Computed values

Formula, Space group, System, Functional, Remark, Result, experimental value
wurtzite indium antimonide, -, "(11-20) facet, 4.7 Å film", DFT (PBE), -, specific surface energy 0.27 J/m^2, -
tetragonal cobalt distannide (CoSn2), I4/mcm, "(101) facet, 6.1 Å film", DFT (r2SCAN), -, specific surface energy 0.79 J/m^2, -
AlSb, F-43m, "neutral Al-on-Sb antisite, 32-atom cell, Al-rich", PET-OMat-S (machine-learned potential), -, formation energy E_f 1.94 eV, -
monoclinic Al1 Ga2 Li3 S3 Se3, Cm, "(010) facet, 16.5 Å film", DFT (LDA), doubtful: it includes the strain energy of another functional's geometry, specific surface energy 0.51 J/m^2, -
rhombohedral Bi2 Nb3 Ti3, R32, -, DFT (PBEsol), without LO-TO splitting, highest phonon wavenumber at q = 0 (without LO–TO splitting) 240 cm-1, -
fcc gold, -, "(111) facet, 16.8 Å film", EAM (force field), -, specific surface energy 0.79 J/m^2, Au (Fm-3m): mean surface energy = 1.37 J/m² (in ultra high vacuum or helium)
monoclinic Ge4 Mn1 Ta1, C2/m, "(100) facet, 12.4 Å film", DFT (PBEsol), -, density of states within about 0.2 eV of the Fermi energy 0.546 states/eV per atom; spin polarization around the Fermi energy 9.77 %; maximum site-projected spin moment 1.721 μB, -
monoclinic C2 Nb1 Ta1, C2/m, -, SevenNet-l3i5 (machine-learned potential), -, V/N 11.3 Å³ per atom, -
In2SeS, Pmn21, -, DFT (PBEsol), -, mean separation ⟨d⟩ between selenium and its 3 closest neighbors 2.670 Å, -
Al1 Ga2 In3 Se6, -, isolated sheet, DFT (PBE), doubtful, electron affinity 3.83 eV, -
Pd2Te2SeS, P3m1, "I substituting for Se (site 2 of 2), 1 in 6", optB88-vdW, -, density of states within about 0.4 eV of the Fermi energy 0.486 states/eV per atom, -
monoclinic Al2 As5 Ga3, Cm, "aluminum-site tin (Sn_{Al}) (site 2 of 2), 1 in 6", DFT (LDA), doubtful, ΔE_sub 1.64 eV, -